Simulation summary

Pca21-phase ZrO<sub>2</sub> doped with 12.5% Y and 6.25% Si (cation-site basis) and containing 3.12% compensating O vacancies (O-site basis), stress-free, one quasi-random Zr26Y4Si2O62 cell | DFT-r2SCAN (remark: not checked against measurements) | lattice parameter a 5.269 Å | cell length b 5.106 Å | c 5.129 Å
gas-phase dissociative ionization e⁻ + Bi(OMe)2 → Bi(OMe)⁺ + OCH3 + 2 e⁻ | ωB97M-V//ωB97X-D3(BJ) (remark: not checked against measurements) | thermodynamic threshold energy at 0 K 9.78 eV
silicon-doped o-HfO<sub>2</sub> (Pbcn), dopant content 6.25% of cation sites, clamped to the polar phase's (001) plane at +3% biaxial strain, in its own lowest orientation, one quasi-random Hf30Si2O64 cell | DFT-PBEsol (remark: not checked against measurements) | total energy minus that of the monoclinic film 69.1 meV per formula unit
amorphous InGaZnO4 (cooled at 270 K/ps), Zn atom (bonded to 5 O; to 6 O without the defect; 3.98 Å from the defect) at interstitial H (charge -1; as H on metal; nearest metals Zn at 1.7 Å, In at 1.9 Å, Zn at 2.6 Å, Ga at 2.8 Å and Ga at 3.0 Å) | DFT-r2SCAN (remark: such values missed their lab check; a learned potential made the glass; usually not the lowest form at this charge) | nuclear quadrupole coupling constant C_Q of ⁶⁷Zn -18.8 MHz | electric field gradient asymmetry parameter 0.68
In-Ga-Zn oxide (amorphous, 2:1:2 metal atomic ratio), In atom (bonded to 5 O at 2.03 to 2.19 Å), defect-free, quenched sample 1 | r2SCAN with semicore states (remark: such values missed their lab check, which had only other elements; a learned potential made the glass) | QCC C_Q for In-115 161 MHz
tetragonal (P42/nmc) ZrO2 with Ca on 3.12% of the cation sites, compensating vacancies on 1.56% of the O sites and uncompensated vacancies on 1.56% of the O sites, stress-free, one quasi-random Zr31CaO62 cell | r2SCAN+rVV10 | Ca effective coordination number 6.7 | mean Ca bond length 2.323 Å | Zr effective coordination number 6.6 | mean Zr bond length 2.154 Å | O effective coordination number 3.4 | mean O bond length 2.157 Å
amorphous SiO<sub>2</sub> with 4.1×10¹⁴ OH/cm², reaction aniline → NHPh* + H* (by N-H scission, opening one of the surface's Si-O bonds), 1.45 nm² cell | ωB97M-V//r2SCAN+rVV10 (remark: not checked against measurements; one patch of a glass that a learned potential made; the slab has a lower form) | E(adsorbed products) − E(separated reactants) -0.51 eV
the reaction SiCl3OCH(CH2N(CH3)2)(CH3)* → dmap* + SiCl3* on Ni-terminated δ-Ni2Si(100) (axes b < a < c), dmap: 1-dimethylamino-2-propoxide | harmonic transition-state theory on r2SCAN+rVV10//rev-vdW-DF2 (remark: the same calculation in rev-vdW-DF2 missed its lab check on barriers; it probably has a faster way to split; DFT didn't follow the whole path) | base-10 logarithm of the forward reaction rate constant in s⁻¹ at 200 °C 3.0 | base-10 logarithm of the forward reaction rate constant in s⁻¹ at 300 °C 4.6 | base-10 logarithm of the forward reaction rate constant in s⁻¹ at 400 °C 5.8 | log10 k<sub>b</sub> (s⁻¹ per site, unit coverages) at 300 °C -3.0 | log10 of the reactive uptake coefficient per gas-surface collision at T = 300 °C 0.0
Ge(111), with one H on each top Ge atom, loss peak (mostly the Ge-H stretch of GeH bonded to three Ge) in the infrared difference spectrum (after less before, reacting groups only, field normal to the surface, 20 cm-1 line width) of the step Ge-H* + HfCl4 → Ge-HfCl3* + HCl, 1.2 nm² cell | r2SCAN+rVV10 (remark: the product may have lower forms) | harmonic normal-mode frequency 2042 1/cm
F-43m SiGe host with carbon incorporated at 3.7% of the germanium lattice positions (8.7×10²⁰ cm⁻³), ordered alloy, periodic array of neutral dopants, at the undoped r2SCAN lattice, no spin-orbit coupling | TASK on r2SCAN geometries (remark: not checked against measurements) | position of the L conduction-band minimum relative to E<sub>c</sub> before doping 0.541 eV
tantalum carbide (Fm-3m), Cl<sub>i</sub>, most stable site, Cl takes a site of C and pushes that atom out, Cl next to 6 C and 6 Ta, host C displaced off the lattice sites | DFT-r2SCAN | smallest ħω of the three localized Cl modes in a rigid host lattice 36 meV | energy quantum of the second-highest of the three localised chlorine vibrations with the host held fixed 39 meV | highest vibrational mode energy ħω of Cl (host atoms fixed) 45 meV
bond cleavage in isolated SeO⁻ to give Se + O⁻ | ωB97M-V//ωB97X-D3(BJ) (remark: not checked against measurements) | dissociation energy at 0 K 4.25 eV
aqueous cleavage of the Hf-O bond of Hf(OH)3-OAl(OH)2(H2O) (a cluster model of doped or mixed HfO2) by H2O2 (keeping its O-O bond), 3 further explicit waters, etchant at 1 mol/L, a path on which the metal first binds the new group | LC-ωPBE-D3(BJ)/SMD//B3LYP-D4 (remark: this method missed its lab check; the metal has fewer neighbors than in many solids, so may react far more easily than its film; the metal may hold too few waters; ωB97M-V's barriers on metals are below measured ones; forms with a further bridge, which can be much lower, were left out) | ΔG‡(25 °C, largest rise from reactants or any earlier minimum) 49.6 kJ/mol | log10 of the Eyring rate constant per bond (s⁻¹) at 25 °C and 1 M etchant 4.1
interstitial Ru in 42% H a-SiC:H, charge 0, mean over cells | DFT-r2SCAN (remark: the glass is a bond-switching model) | N↑ − N↓ at the saddle point of migration 0 μ_B | nearest-neighbor distance of Ru at the transition state of migration 1.78 Å | strain energy of the amorphous host at the migration saddle point 4.90 eV
SiBr2CH3 adsorbed on Si-terminated C49-TiSi2(021) (axes a < c < b) | optB88-vdW//rev-vdW-DF2 (remark: the same calculation in rev-vdW-DF2 missed its lab check) | reaction energy of formation from gaseous CH<sub>4</sub>, SiH<sub>4</sub>, HBr and H<sub>2</sub> -2.45 eV
In-Ga-Zn oxide (amorphous, 5:1:3 metal atomic ratio), O atom (bonded to 2 In, 1 Ga and 1 Zn; 2.74 Å from the defect) at interstitial H (charge -1; as H on metal; nearest metals Zn at 1.7 Å, In at 1.8 Å, Zn at 2.6 Å, Zn at 3.1 Å and Ga at 3.2 Å) | DFT-r2SCAN (remark: such values missed their lab check; a learned potential made the glass; usually not the lowest form at this charge) | ¹⁷O quadrupolar coupling constant C_Q -3.84 MHz | electric field gradient asymmetry parameter 0.42
a regular Si-Si bond near the interface of nitrided SiO2 on Si(001), 1.2 Å into the Si from interface 1, total charge 0, reaction: Si-Si + H2S → Si-SH + H-Si | HISS + transition-state theory with a kT/h prefactor (remark: one path at one site in one model; not checked against measurements) | base-10 logarithm of the zero-point-corrected forward rate in s⁻¹ at 125 °C -13.3 | base-10 logarithm of the zero-point-corrected forward rate in s⁻¹ at 400 °C -2.4 | log10 of the ZPE-corrected reverse rate constant in s⁻¹ at 125 °C -0.9 | log10 of the ZPE-corrected reverse rate constant in s⁻¹ at 400 °C 5.0
interstitial H near the interface of amorphous Al2O3 on amorphous InGa3Zn2O8, 0.6 Å into the amorphous InGa3Zn2O8 from interface 1, bonded to 1 O at charge +1, bonded to 1 Zn at charge -1 | DFT-HSE06 (remark: one site in one model; one charge is only metastable; its depth differs with its charge; this method missed its lab check; includes rebonding) | mass-weighted displacement ΔQ between charge states +1 and 0 6.7 amu^½ Å
amorphous Ga-Zn oxide (Ga:Zn = 1:5), Zn atom (neighbours O at 1.90, 1.93, 2.01 and 2.11 Å; nearest metal Zn at 2.87 Å; 5.01 Å from the defect) at an O vacancy (charge +1; the missing O was bonded to 1 Ga and 3 Zn; nearest metals Ga at 1.8 Å, Zn at 2.3 Å, Zn at 2.3 Å, Zn at 2.4 Å and Zn at 3.5 Å) | DFT-r2SCAN (remark: not checked against measurements; a learned potential made the glass; the isotropic part lacks core polarization; this form is never the stable one in HSE06) | A<sub>iso</sub>(⁶⁷Zn) 13.3 MHz | zinc-67 principal hyperfine parameter A of smallest magnitude 12.3 MHz | intermediate-magnitude principal component of the zinc-67 hyperfine interaction 12.6 MHz | principal ⁶⁷Zn hyperfine coupling constant of largest magnitude 15.0 MHz
alpha-alumina, V<sub>O</sub>-F<sub>O</sub> associate, charge +1, atom: O with 4 Al at 1.88 to 1.96 Å, 2.6 Å from the defect | DFT-r2SCAN | QTAIM atomic charge of O in the ground state -1.68 e | change in O Bader charge relative to the perfect crystal -0.01 e
the reaction cyclo[C(CH2CH3)CCHCHCH]* + O* → cyclo[C(CHCH3)CCHCHCH]* + OH* on Ru(10-15) | rev-vdW-DF2 (remark: not checked against measurements) | energy change of the surface reaction, each species adsorbed on its own 0.06 eV
gaseous SiH2(OH2), name: aquadihydridosilicon | ωB97M-V//ωB97X-D3(BJ) (remark: not checked against measurements) | vertical IP 8.11 eV | adiabatic IE 7.39 eV | adiabatic electron affinity (AEA) with the anion as a loose complex of fragments 0.82 eV | vertical detachment energy (VDE) of the anion as a loosely bound fragment complex 1.42 eV
beta-SnLi, r2SCAN structure | r2SCAN+SOC | Fermi velocity averaged over the Fermi surface 9.01 ×10⁵ m/s
β-silicon nitride, C<sub>Si</sub>, in its lowest form at each charge | DFT-r2SCAN (remark: not checked against measurements) | algebraically smallest eigenvalue of P<sub>ij</sub>, the elastic dipole tensor, in the 0 charge state (positive if the crystal expands) -18.4 eV | middle principal value of the elastic dipole tensor P<sub>ij</sub> at q = 0 (positive = expands the crystal) -18.0 eV | largest eigenvalue of the defect force-dipole tensor at charge 0 (positive when the defect expands the lattice) -16.0 eV
F_O in the Pt(111)/a-ZrO<sub>2</sub>/Pt(111) stack, 2.4 Å from the electrode's outer plane at interface 1, at a site bonded to 1 Pt + 3 Zr, 9.9×10¹³ per cm² | LAK (remark: one site in one model; run without spin) | defect-induced gain in Bader electrons of the electrode 0.38 | atoms-in-molecules (AIM) net charge on the fluorine atom -0.81 e
iron (Im-3m), in tension along [100], other stresses relaxed | DFT-PBEsol | energy relative to the unstrained structure at 15% tensile strain 95.1 meV/atom | energy relative to the unstrained structure at 16.2% tensile strain 107.6 meV/atom | energy relative to the unstrained structure at 17.5% tensile strain 120.3 meV/atom | energy relative to the unstrained structure at 18.6% tensile strain 130.9 meV/atom | energy relative to the unstrained structure at 20% tensile strain 145.4 meV/atom | energy relative to the unstrained structure at 22.5% tensile strain 169.4 meV/atom
the (1 0 11)[010] symmetric tilt grain boundary in C11b WSi2 | DFT-PBEsol (remark: not checked against measurements) | work of separation (W<sub>sep</sub>) 3.78 J m⁻²
gaseous RhCl(NH2), name: amidochlororhodium | ωB97M-V without VV10//ωB97X-D3(BJ) (remark: not checked against measurements; a ground state's spin is unsure) | static electronic polarizability (α<sub>xx</sub> + α<sub>yy</sub> + α<sub>zz</sub>)/3 9.33 Å³
gas-phase dissociation Ag(MeCp)⁻ → Ag + MeCp⁻ | ωB97M-V//ωB97X-D3(BJ) (remark: not checked against measurements) | dissociation energy at 0 K 1.04 eV
In-Ga-Zn oxide (amorphous, 1:3:2 metal atomic ratio), O vacancy holding one H (charge 0; as H on metal; the missing O was bonded to 2 Ga and 1 Zn; nearest metals Ga at 1.8 Å, Ga at 1.9 Å, Zn at 2.6 Å, Ga at 3.5 Å and Zn at 3.6 Å) | DFT-r2SCAN (remark: not checked against measurements; a learned potential made the glass; this form is never the stable one in HSE06) | In, Ga and H hyperfine-induced ESR width (SD of the full spectrum about its centre) 49.4 mT | standard deviation of the full EPR spectrum due to In, Ga and H hyperfine splittings excluding the largest-contributing nucleus 34.8 mT | spin delocalization (participation ratio, fraction of the ~170-atom cell) 0.050
extra W atom at an in-layer interstitial site of free-standing ML 2H-WS<sub>2</sub> at 2% tensile biaxial strain | rev-vdW-DF2 (remark: the same atoms are lower as another defect; not checked against measurements) | binding energy of the free neutral atom to the sheet (positive if bound) 3.86 eV
gaseous NH2F, name: fluoroamine | CCSD(T)//ωB97X-D3(BJ) (remark: not checked against measurements) | adiabatic IE 10.42 eV | adiabatic electron affinity (AEA) with the anion as a loose complex of fragments 1.29 eV | vertical detachment energy (VDE) of the anion as a loosely bound fragment complex 4.19 eV